Compound & Space group & Case & Method & Remark & Result \\
\hline
bixbyite In2O3 & Ia-3 & N on O's site next to Ti on In's site, charge +2, C1 symmetry, local vibrational mode: the 2nd highest of 2 & DFT (r2SCAN) & may lie within the host's longitudinal optical band & fractional contribution of the defect's nitrogen atom to the kinetic energy of the mode 0.47; fractional contribution to the mode kinetic energy from a Ti neighbour 1.92 Å away from the N of the defect 0.14; fractional contribution to the kinetic energy of the mode from one oxygen atom located 1.51 Å from the defect nitrogen 0.11; fractional contribution to the mode kinetic energy from an O atom in the neighbourhood of the defect 0.07; angle of the mode eigenvector to a ⟨100⟩ axis at the defect's nitrogen atom 12 ° \\
4H-carborundum & - & substitutional N impurity at the C site adjacent to a substitutional O impurity at the C site, 4H polytype, charge -1, C1 symmetry, local vibrational mode: the highest of 2, an asymmetric Si-O-Si stretch & DFT (r2SCAN) & - & fractional contribution of the defect's oxygen atom to the kinetic energy of the mode 0.59; fractional contribution to the mode kinetic energy from a C atom in the neighbourhood of the defect 0.21; fractional contribution to the mode kinetic energy from a Si neighbour 1.65 Å away from the O of the defect 0.10; fractional contribution to the mode kinetic energy from a Si neighbour 1.66 Å away from the O of the defect 0.04; angle between the c axis and the displacement of the defect O atom 55 ° \\
monoclinic hafnium(IV) oxide & P21/c & substitutional C impurity at the O site adjacent to a substitutional Sc impurity at the Hf site, charge +1, at a 3-fold site of O, C1 symmetry, local vibrational mode: the only one, mainly a stretch of O-C & DFT (r2SCAN) & the ground state's spin is unsure & fractional contribution of the defect's carbon atom to the kinetic energy of the mode 0.61; fractional contribution to the kinetic energy of the mode from one oxygen atom located 1.32 Å from the defect carbon 0.38 \\
zinc-blende InP & F-43m & Be on In's site next to Mg on In's site, charge 0, Cs symmetry, local vibrational mode: the 5th highest of 11 found about its light atoms, mostly of atoms other than the defect's Be and Mg & DFT (r2SCAN) & the defect has a further local mode, which wasn't calculated; further local modes may be missing & fractional contribution to the mode kinetic energy from a P neighbour 2.21 Å away from the Be of the defect 0.45; fractional contribution to the mode kinetic energy from a P neighbour 2.24 Å away from the Be of the defect 0.38; kinetic energy fraction of the mode localized on the larger contributor of the 2 P neighbors at 2.19 Å from the defect Be 0.05; lesser of the fractional contributions to the mode kinetic energy from the 2 P neighbours 2.19 Å away from the Be of the defect 0.05; fractional contribution of the defect's beryllium atom to the kinetic energy of the mode 0.03 \\
zincblende aluminium arsenide & - & substitutional C impurity at the As site adjacent to a substitutional O impurity at the As site, charge 0, Cs symmetry, local vibrational mode: the 7th highest of 12 found about its light atoms, in a phonon gap & DFT (r2SCAN) & further local modes may be missing & fractional contribution to the mode's kinetic energy from the smaller contributor of 2 aluminum atoms 2.04 Å from the defect's carbon 0.02; angle of the mode eigenvector to a ⟨111⟩ axis at the defect's oxygen atom 1 ° \\
diamond-cubic germanium & Fd-3m & substitutional Ga impurity adjacent to an interstitial H atom, at the measured lattice, charge 0, Cs but nearly C3v symmetry, local vibrational mode: the highest of 3, mainly a stretch of Ge-H & DFT (r2SCAN) & - & fractional contribution of the defect's hydrogen atom to the kinetic energy of the mode 0.99; angle of the mode eigenvector to a ⟨111⟩ axis at the defect's hydrogen atom 0 ° \\